DFT results

r²SCAN+D3(BJ) run on AgC8CuN8Ni2 (Amm2, no. 38) finished: E_form = 0.4 eV atom⁻¹
PET-OMAD-S (machine-learned potential) run on HfIrCuIn (F-43m) finished: E_form = -0.4 eV atom⁻¹
HSE06 hybrid DFT run on IrNaS2 (P-3m1, no. 164) finished: calculated direct band gap = 2.390 eV
DFT (PBEsol) run on AsC2Lu4Sb (P-6m2, no. 187) finished: frequency of the lowest Γ-point optical mode (negative values denote imaginary frequencies) = 47.31 cm-1
DFT (PBEsol) run on Al3Bi2InP2 (Cmm2, no. 35) finished: frequency of the lowest Γ-point optical mode (negative values denote imaginary frequencies) = 38.33 cm-1, κ_l,avg (300 K) = 8.597 W m⁻¹ K⁻¹, Tr(κ_L)/3 at 300 K with zero isotopic mass variance = 8.600 W m⁻¹ K⁻¹
DFT (PBEsol) run on AgCsS (P-6m2, no. 187) finished: hole conductivity effective mass (directional harmonic mean) = 0.369 m0, G_VRH = 18.98 GPa, Hill Young's modulus E_H = 48.56 GPa, elastic stiffness c11 = 81.10 GPa, elastic stiffness c12 = 38.41 GPa
DFT-LDA run on PbAt2 (Cmc21) finished: mean atomic volume = 42 A^3/atom
DFT (PBEsol) run on LaZn3 (Pmmn, no. 59) finished: mean atomic volume = 20 A^3/atom
SG4 run on C2CaNi (Amm2, no. 38) finished: DOS near E_F (about ±0.2 eV) = 0.178 states/eV per atom, average Fermi velocity = 2.061 10⁵ m/s
PET-OMAD-S (machine-learned potential) run on PbSi5 (C2/m, no. 12), ε_biax = +1.2% in the (001) plane (remark: without LO-TO splitting) finished: maximum zone-center phonon frequency (no LO-TO splitting) = 475 cm-1
r2SCAN meta-GGA run on WPtCu (P4/nmm) finished: frequency of the lowest Γ-point optical mode (negative values denote imaginary frequencies) = 50.72 cm-1
PET-OMat-S (machine-learned potential) run on CdGe2P4Sn (I-4, no. 82) finished: frequency of the lowest Γ-point optical mode (negative values denote imaginary frequencies) = 54.85 cm-1
SevenNet-0 (machine-learned potential) run on K2O3Pd (C2/m, no. 12) finished: mean atomic volume = 15 A^3/atom
PBE0 run on In5Sb3Se3 (Pmm2, no. 25) finished: calculated bandgap energy = 1.1 eV
HSE06 hybrid DFT run on Ag5Sr (F-43m, no. 216) (remark: doubtful: it includes the strain energy of another functional's geometry) finished: E_form = -0.1 eV atom⁻¹
OFR2 run on NbW (Cmmm, no. 65) finished: mean atomic volume = 17 A^3/atom
SCAN run on Al3CoNiPt (P4mm, no. 99) finished: DOS near E_F (about ±0.2 eV) = 0.443 states/eV per atom
HSE06 hybrid DFT run on MgPt2SrTa (I-4m2, no. 119) finished: DOS near E_F (about ±0.2 eV) = 0.820 states/eV per atom, elastic stiffness c11 = 76.97 GPa, elastic stiffness c12 = 139.9 GPa, elastic stiffness c13 = 89.93 GPa, elastic stiffness c33 = 133.8 GPa, elastic stiffness c44 = 33.00 GPa
DFT (PBEsol) run on MnO6Pd2Pt (Cmmm, no. 65) finished: DOS near E_F (about ±0.2 eV) = 0.402 states/eV per atom, spin polarization near E_F = -39.77 %, highest spin magnetic moment among all atomic sites = 3.413 μB
GAM run on Al2Mg3O6 (R3m, no. 160) finished: relative permittivity ε_r (electronic contribution, averaged over directions) = 2.986, orientationally averaged refractive index in the long-wavelength limit = 1.728, linear birefringence (e-ray index minus o-ray index) = -0.023
r2SCAN meta-GGA run on N2TiZr3 (Amm2, no. 38) finished: E_form = -1.4 eV atom⁻¹
r2SCAN meta-GGA run on F6He2SrTi (Fm-3m, no. 225) finished: static relative permittivity = 6
DFT (PBEsol) run on Al4Ru5W (P4/mmm, no. 123) finished: DOS near E_F (about ±0.2 eV) = 0.695 states/eV per atom, G_VRH = 112.4 GPa, Hill Young's modulus E_H = 290.9 GPa, elastic stiffness c11 = 342.3 GPa, elastic stiffness c12 = 169.3 GPa, elastic stiffness c13 = 186.8 GPa
DFT (PBEsol) run on SeTe7Zn8 (P3m1, no. 156) finished: frequency of the lowest Γ-point optical mode (negative values denote imaginary frequencies) = 20.61 cm-1
DFT (PBEsol) run on MoNbS2Se2 (P-6m2) (remark: doubtful: it includes the strain energy of another functional's geometry) finished: E_form = -0.9 eV atom⁻¹
OFR2 run on ZrSn2 (Fddd) finished: mean atomic volume = 22 A^3/atom
DFT (PBEsol) run on Pd2NiRu5 (I4/mmm) finished: mean atomic volume = 13 A^3/atom
DFT (PBEsol) run on Ag3CuNb6 (Amm2, no. 38) (remark: doubtful: it relaxed to a cell whose proportions differ from the given one's by over 8%) finished: DOS near E_F (about ±0.4 eV) = 0.627 states/eV per atom, G_VRH = 65.32 GPa, Hill Young's modulus E_H = 173.3 GPa, highest Γ-point phonon frequency of the simulation cell = 248.7 cm-1, ΔH_mix relative to Nb3Cu2 (I4/mmm) and Nb3Ag2 (I4/mmm) = 14.78 meV/atom, polycrystalline Poisson's ratio ν (Hill average) = 0.327
PET-OMAD-S (machine-learned potential) run on AsCa2KRbSb (P4mm, no. 99) finished: elastic stiffness c44 = 5.52 GPa, polycrystalline Poisson's ratio ν (Hill average) = 0.298, longitudinal sound velocity v_l (polycrystalline) = 3.275 km s⁻¹, shear sound speed (polycrystalline) = 1.757 km s⁻¹, elastic Debye temperature θ_D = 176.8 K
r²SCAN+SOC run on GaInSSe (Pm, no. 6) finished: mean atomic volume = 30 A^3/atom
MACE-MPA-0 (machine-learned potential) run on Ti3VW2Rh3Ga3 (Imm2) (remark: not the ground state) finished: bulk modulus = 215 GPa
DD-r²SCANH run on ilmenite cadmium metastannate, uniaxially strained by +1.5% along [11-20], zero transverse strain finished: calculated bandgap energy = 3.6 eV; vs experimental value: unstrained CdSnO3 (ilmenite, R-3): band gap = 3.07 eV